{"compound": "HfTiFe3As2", "space_group": "R3m", "method": "r2SCAN", "remark": "doubtful: two programs disagree under PBEsol", "refractive index at 589 nm": 4.793, "extinction coefficient at 589 nm": 2.967, "extinction coefficient at 193 nm": 2.279}